Calculated properties

| Formula | Symmetry | Theory | Theoretical density [g/cm^3] | Energy relative to competing phases [meV/atom] | Crystal binding energy relative to isolated atoms [eV per atom] |
|---|---|---|---|---|---|
| BiCu6Mg4SbO12 | P-31m, No. 162 | r2SCAN+rVV10 | 5.76 | 57 | 4.61 |